{"formula": "NbVN2", "sg": "P-6, No. 174", "xc": "vdW-DF2", "calculated band gap [eV]": 0.00}
{"formula": "Ca3Al2As4", "sg": "C2/c, No. 15", "xc": "SCAN", "calculated band gap [eV]": 1.41}